gaseous ZrH2F (name: fluorodihydridozirconium) was studied in binary-encounter-Bethe (BEB) theory on G0W0 levels//ωB97X-D3(BJ) (remark: not checked against measurements), where its total electron ionization cross section at 8 eV equals 0.0256 Å², its total electron ionization cross section at 10 eV equals 0.283 Å², its total electron ionization cross section at 12 eV equals 0.831 Å², its total electron ionization cross section at 15 eV equals 1.93 Å², its total electron ionization cross section at 20 eV equals 3.65 Å² and its total electron ionization cross section at 30 eV equals 5.61 Å².